DFT results

We ran transition-state theory on ωB97M-V//r2SCAN+rVV10 on the etch step (*Si)GeHF2 + H2O(g) → *SiH + GeHF2(OH)(g) (H2O breaking the last Ge-Si back bond) on Si(111) with one H on each top Si atom (A = 1.15 nm² per surface cell) (remark: r2SCAN+rVV10 missed its lab check on barriers) and found that its log10 of the rate of passing over the activation barrier in s⁻¹ per available site, gas reactant at 1 Torr, 25 °C is -27.6, its log10 of the rate of passing over the activation barrier in s⁻¹ per available site, gas reactant at 1 Torr, 250 °C is -14.7, its log10 of the rate of passing over the activation barrier in s⁻¹ per available site, gas reactant at 1 Torr, 600 °C is -7.7, its log10 of the rate constant (s⁻¹) from the adsorbed state at 25 °C is -21.5 and its log10 of the rate constant (s⁻¹) from the adsorbed state at 250 °C is -7.0.
We ran transition-state theory on rev-vdW-DF2//r2SCAN+rVV10 on the reaction O-H* + InMe3 → O-InMe2* + CH4 (first ligand exchange) on SiO2(101) surface (α-cristobalite) bearing 4.9 OH/nm² as single silanols (lateral cell area of 1.63 nm²) (remark: r2SCAN+rVV10 missed its lab check on barriers) and found that its log10 of the gas-surface reaction rate in s⁻¹ per free site at a reactant gas pressure of 1 Torr and 100 °C is 1.9, its log10 of the gas-surface reaction rate in s⁻¹ per free site at a reactant gas pressure of 1 Torr and 200 °C is 1.4, its log10 of the gas-surface reaction rate in s⁻¹ per free site at a reactant gas pressure of 1 Torr and 300 °C is 1.2, its log10 of the gas-surface reaction rate in s⁻¹ per free site at a reactant gas pressure of 1 Torr and 400 °C is 1.0, its log10 of the rate constant in s⁻¹ from the adsorbed state at 100 °C is 5.8 and its log10 of the rate constant in s⁻¹ from the adsorbed state at 200 °C is 7.1.